With PBE with spin-orbit coupling, by independent particles and with the shift to HSE06's gap, at long wavelengths, we obtain for cubic Cs2PoI6 (Fm-3m) (gap: HSE06, wavelength: 589, thickness: 500) a long-wave birefringence by independent particles with spin-orbit coupling of 0.000.